| formula | symmetry | case | theory | remark | energy barrier for dissociating gaseous H₂ on the surface (r²SCAN) [eV] | transition-state energy ETS for dissociative adsorption of H₂ (r²SCAN) [eV] | r2SCAN dissociative adsorption energy of H₂ (adjacent fragments) [eV] |
|---|---|---|---|---|---|---|---|
| BaAcSiO3N | Pnma | (001) surface | DFT (r2SCAN) | on (001), next to Ac, Ba and N | 0.01 | 0.01 | -0.43 |